Simulation summary

We ran HSE06 on Ni7RuGe4 (space group P-3m1) and found that its heat of formation is -0.29 eV per atom.

When Zn12Cr (space group Im-3) is calculated with HSE06 (remark: not the ground state; doubtful), the heat of formation is 0.08 eV per atom.

When ordered Ba0.5Sr0.5S0.5Te0.5 (space group R3m) is calculated with LDA, the heat of formation is -2.12 eV per atom.

We ran SevenNet-0 (machine-learned potential) on Pt2SnNbS8 (space group C2/m) (remark: doubtful: it includes the strain energy of another functional's geometry) and found that its heat of formation is -0.49 eV per atom.

When Ca4Au2O (space group P21/m) is calculated with PBEsol, the heat of formation is -1.24 eV per atom.

We ran SevenNet-l3i5+D3(BJ) (machine-learned potential) on HfP2O6F2 (space group P-3m1) and found that its heat of formation is -2.81 eV per atom.

When SnGa2ZnN4 (space group Pm) is calculated with PBEsol, the heat of formation is -0.27 eV per atom.

We ran RPA@r2SCAN on Nb3CoNi2Si3 (space group P3m1) and found that its heat of formation is -0.04 eV per atom.